Computed values

Calculations on Mn at infinite dilution in CoNi₃Si₄ (space group Pm) with GGA-PBEsol yield a heat of solution of Mn on Co's site of -0.35 eV, a heat of solution of Mn on Co's site at saturation of 0.38 eV and a change of volume by one atom of Mn on Co's site of 1.3 Å³.